Computed values

The Pd_Ga defect in GaN (neutral charge state, spin magnetic moment 3 μ_B) was studied in DFT-PBEsol, where its Pd self-force constant along the softest principal axis equals 10.4 eV/Å², its on-site IFC of Pd (intermediate axis) equals 10.4 eV/Å² and its on-site force constant of Pd along the stiffest direction equals 11.0 eV/Å².